Calculated properties

Q: What does HSE06 ΔSCF give for an N atom (bonded to 2 Al at 1.84 to 1.90 Å and 2 Ga at 1.95 to 2.00 Å; 1.8 Å from the defect's centre; 1.3 Å into the Al0.25Ga0.75N from the interface at the metal face (0001) of Al0.25Ga0.75N) at an Al dangling bond (backed by three N) (charge +1; 1.2 Å into the Al0.25Ga0.75N from the interface at the metal face (0001) of Al0.25Ga0.75N) in a stack of Si3N4/Al0.25Ga0.75N (polar faces) (remark: atoms' shifts narrowly missed their lab check; one small model of the interface)?
A: The N 1s CLS vs. the mean BE in the defect-free Al0.25Ga0.75N interior is 0.55 eV.

Q: What does transition-state theory on r²SCAN+rVV10 give for the reaction Si-N + HCl → Si-Cl + H-N of one molecule with one Si-N bond in amorphous SiOCN (hydrogen content 11 at.%, cell composition Si40O40N18C10H14) (N bound to 3 Si is displaced from Si with 2 O and 2 N ligands, at a single representative 1.81 Å bond forming Si–N–Si angles of 106° and 127°) (remark: not checked against measurements; the glass is a bond-switching model; may be several orders of magnitude too high; rough, as the saddle's unstable mode wasn't resolved; no tunnelling or back reaction)?
A: The log10 of the rate constant in s⁻¹ from the pre-reaction complex at 25 °C is -13.7 and the decadic logarithm of the rate in s⁻¹, normalised per bond, with the dissolved molecules in equilibrium with 1 bar of gas at 25 °C is -20.7.

Q: What does PBEsol give for Rh lattice sites left vacant at random in rhodium monosilicide [Pnma] (Rh-site fraction 12%, overall site fraction 6.0/100)?
A: The crystal density is 7.50 g/cc and the volumetric strain with respect to the ideal crystal with an equal number of sites (error bar of at least 0.5 percentage points) is -2.8 %.

Q: What does r²SCAN with semicore states give for an O atom (bonded to 3 In at 2.06 to 2.12 Å) in InGaZnO4 in a low-density amorphous state at 4.75 g/cm³ (defect-free quenched configuration #1) (remark: such values missed their lab check; a learned potential made the glass)?
A: The ¹⁷O quadrupole coupling constant (C_Q) is 3.81 MHz.

Q: What does PBEsol on r²SCAN geometries give for amorphous TiSi2O6 with one added Cu atom (Fermi level in the centre of the gap) (remark: not checked against measurements; a learned potential made the glass)?
A: The thermodynamically stable charge state is 1 e.

Q: What does CCSD(T)//ωB97X-D3(BJ) give for gaseous OsO3F (name: fluorotrioxoosmium) (remark: not checked against measurements; a large triples correction)?
A: The ionization energy without geometry relaxation is 9.73 eV.

Task: estimate the PBE0-D3(BJ)/SMD//B3LYP-D4 result for Nb-N bond breaking by aqueous HCl etchant on surface-oxidized Nb nitride (surface cluster model NbO(OH)2-NHNbO(OH)2) (extra explicit H2O: 3, etchant: 1 mol/L, preassociated, pathway: metal binds incoming ligand first) (remark: this method missed its lab check; no saddle was found, so a constrained structure stands in for it; includes the metal's uptake of water; the metal may hold too few waters; forms with a further bridge, which can be much lower, were left out).
Answer: ΔG(isolated reactants → transition state 2) for cleavage of the Nb–N bond at 25 °C -43.4 kJ mol⁻¹

Task: estimate the vdW-DF2 result for adsorbed HF on clean TaC(100) (non-dissociative adsorption, θ = 0.78 nm⁻²) (remark: at best metastable, as a reacted form is lower in r2SCAN+rVV10).
Answer: length of the shortest adsorbate-to-surface F-Ta bond 2.62 Å

Q: What does transition-state theory on r²SCAN+rVV10 give for the reaction CH3* + H* → CH4(g) (recombinative desorption) at two neighbouring rebonded atoms at a step's foot (Si-CH3 and Ge-H) on stepped Si(001)-(2×1) with rebonded SB steps, Cl-terminated except at the reaction site (4.73 nm² slab cell) (remark: this method missed its lab check on barriers)?
A: The lg(k/s⁻¹) at 400 °C is -5.8, the lg(k/s⁻¹) at 600 °C is -1.4, the lg(k/s⁻¹) at 800 °C is 1.4 and the lg(k/s⁻¹) at 1000 °C is 3.3.

Task: estimate the B2GP-PLYP-D3(BJ)//ωB97X-D3(BJ) result for the electron-induced dipolar dissociation of gaseous Nb(SH)4 into Nb(SH)3⁺ and SH⁻ (remark: not checked against measurements).
Answer: reaction threshold energy from thermochemistry at 0 K 8.66 eV

Task: estimate the harmonic transition-state theory on rev-vdW-DF2 result for the reaction HCOOH* → COOH* + H* on Mo(321) (remark: this method missed its lab check on barriers).
Answer: base-10 logarithm of the forward reaction rate constant in s⁻¹ at 200 °C 10.7, base-10 logarithm of the forward reaction rate constant in s⁻¹ at 300 °C 11.1, base-10 logarithm of the forward reaction rate constant in s⁻¹ at 400 °C 11.4, log10 of the reverse rate constant in s⁻¹ at 300 °C, per site at unit coverages 4.7 and log10 of the reactive sticking coefficient at 300 °C 0.0

Q: What does HSE06-D3(BJ)//r²SCAN+rVV10 with a CCSD(T) cluster correction give for the etch step (*O)3Si(CH3) + HF(g) → (*O)2SiF(CH3) + *OH (HF breaking the Si-O back bond) on amorphous SiO2 with 4.1 × 10¹⁴ Si-CH3 groups/cm² (four-coordinate Si site, Si-O = 1.61/1.64/1.66 Å and Si-C = 1.84 Å in the initial state, 1.66 Å bond dissociates, 1.45 nm² periodic cell) (remark: r2SCAN+rVV10 missed its lab check on barriers; may include the release of crowding strain; one patch of a glass that a learned potential made; one site of one small amorphous model)?
A: The E(TS) − E(adsorbed reactants) is 1.41 eV, the transition-state energy relative to the separated reactants is 1.04 eV and the reverse barrier height is 2.60 eV.

Q: What does HSE06 ΔSCF give for an N atom (bonded to 1 H at 1.02 Å and 3 Ga at 1.93 Å; 0.9 Å into the Al0.25Ga0.75N from the interface at the N face (000-1) of Al0.25Ga0.75N) in a stack of SiO2 on the polar faces of Al0.25Ga0.75N (remark: atoms' shifts narrowly missed their lab check; one small model of the interface)?
A: The N 1s binding energy shift relative to the average inside the Al0.25Ga0.75N layer is 0.77 eV.

Q: What does PBE0-D3(BJ)//ωB97X-D3(BJ) give for the formation of Ti(N(CH3)2)F3 and SiH3F from TiF4 and SiH3N(CH3)2 by gas-phase ligand exchange (remark: not checked against measurements)?
A: The enthalpic barrier at 298 K from infinitely separated reactants along the singlet reaction path is 3.1 kJ mol⁻¹.

Q: What does TASK on r²SCAN geometries give for GaAs (F-43m) with a substitutional silicon concentration of 1.4×10²¹ cm⁻³ (6.25% of the arsenic sublattice) (non-SOC calculation, ordered array of neutral impurities, host at its undoped r2SCAN lattice constants) (remark: the same calculation in HSE06 missed its lab check)?
A: The blue shift of the absorption edge is 0.629 eV, the hole optical effective mass is 0.415 m₀ and the bare plasma frequency ωp is 2.13 eV.

Q: What does ωB97M-V//r²SCAN+rVV10 give for the reaction N-H* + SiMe3(NMe2) → N-SiMe2(NMe2)* + CH4 (first ligand exchange) on β-phase Si3N4(0001) with surface group densities of 6.0 nm⁻² (NH2) and 6.0 nm⁻² (NH) (1.50 nm² slab cell) (remark: r2SCAN+rVV10 missed its lab check on barriers)?
A: The surface reaction barrier from the adsorbed reactant, E_act is 2.51 eV, the transition-state energy relative to the separated reactants is 1.94 eV, the backward barrier from the adsorbed products is 3.12 eV and the overall energy barrier including desorption (largest rise from any state to a later one) is 2.51 eV.

Q: What does rev-vdW-DF2 give for Hf on S's site in free-standing monolayer 1T-HfS2 (remark: not checked against measurements)?
A: The formation energy when neutral (from hcp Hf and α-S) is 4.86 eV, the E_form of the neutral defect, Hf-rich is 2.51 eV and the E_form of the neutral defect, S-rich is 9.58 eV.

Q: What does r²SCAN+rVV10 give for the ligand transfer F* + Si(CH3)4 → CH3* + SiF(CH3)3, which hands CH3 to the added Al atom (originally bonded to 5 F) on α-AlF3(01-12) plus one AlF3 unit (lateral cell area of 1.92 nm²) (remark: this method missed its lab check on barriers; a higher saddle may lie on the way; the barrier may be largely the molecule's release from another site)?
A: The forward activation barrier starting from the adsorbed reactant is 1.57 eV, the transition-state energy relative to the separated reactants is 0.65 eV and the backward barrier from the adsorbed product state is 1.66 eV.

Q: What does harmonic transition-state theory on r²SCAN+rVV10//rev-vdW-DF2 give for the reaction CoCp(CO)* → Co(CO)* + (Cp)* on Co/Si-terminated CoSi(100) (remark: the same calculation in rev-vdW-DF2 missed its lab check on barriers; the energy of spin polarization is rev-vdW-DF2's; the slab's lower magnetic state isn't used)?
A: The log10 of the reverse rate constant in s⁻¹ at 300 °C, per site at unit coverages is 10.5.

Q: What does rev-vdW-DF2 give for the reaction 2 Co(CH2CHCH2)(CO)3(g) + 1/2 Si2Cl6(g) + 5/2 H2(g) → Co2Si(s) + 3/2 CH3CHCH2(g) + 3/4 C2H4(g) + 6 CO(g) + 3 HCl(g) (remark: this method missed its lab check, putting depositions too far uphill)?
A: The electronic energy change of the reaction, ΔE is 5.26 eV, the reaction Gibbs energy at 200 °C with all gaseous species at partial pressures of 1 bar is 0.55 eV, the reaction Gibbs energy at 300 °C with all gaseous species at partial pressures of 1 bar is -0.38 eV and the reaction Gibbs energy at 400 °C with all gaseous species at partial pressures of 1 bar is -1.29 eV.

Q: What does ωB97M-V//ωB97X-D3(BJ) give for the gas-phase reaction GeH2(PH3)⁻ (weakly bound complex) → GeH2⁻ + PH3 (remark: not checked against measurements)?
A: The energy change on dissociation at 0 K is 0.15 eV.

Q: What does DD-PBE0 on r²SCAN geometries give for amorphous Y2Si2O7 with one added Na atom (in charge state +1, mean value across supercells) (remark: not checked against measurements; a learned potential made the glass; a lower path may be missing)?
A: The migration barrier over 10 Å from the lowest-energy site is 2.64 eV.

Q: What does r²SCAN (VASP) give for Se solute atom at an P lattice site, coherent TB on (111), in gallium(III) phosphide [F-43m] (rotational twin, q = +1, referenced to the corresponding bulk site on the polar fault's low-energy side) (remark: not checked against measurements; uncertain by about 0.005 eV from the potential step across the fault)?
A: The relative energy of the site with local hexagonal stacking 1.2 Å from the fault midplane on the cation-face side is -0.026 eV, the site energy E_site in cubic (ABC) stacking at a distance of 2.0 Å from the central plane of the fault in the anion-face direction is -0.001 eV, the site energy at 4.3 Å from the fault center toward the cation face (cubic stacking) is 0.004 eV, the site energy E_site in cubic (ABC) stacking at a distance of 5.1 Å from the central plane of the fault in the anion-face direction is -0.001 eV and the site energy at 7.5 Å from the fault center toward the cation face (cubic stacking) is 0.003 eV.

Task: estimate the r2SCAN result for a free-standing 3.04 nm thick (100) film of Cu [Fm-3m] (17 atomic layers, 300 K, current along [011], by projection on atomic spheres).
Answer: ballistic conductance projected onto layer 1 from the top, normalized to the total 5.5 %, ballistic conductance projected onto layer 2 from the top, normalized to the total 5.8 %, ballistic conductance projected onto layer 3 from the top, normalized to the total 6.0 %, ballistic conductance projected onto layer 4 from the top, normalized to the total 6.1 %, ballistic conductance projected onto layer 5 from the top, normalized to the total 5.9 % and ballistic conductance projected onto layer 6 from the top, normalized to the total 6.0 %